Compound, Symmetry, System, Functional, Remark, Energy relative to the unstrained cell [meV/atom], "Mean in-plane stress, positive in tension [GPa]"
titanium dioxide (TiO₂), Pnma, +3% biaxial strain in the (010) plane, MACE-MPA-0 (machine-learned potential), doubtful, 18.28, 5.443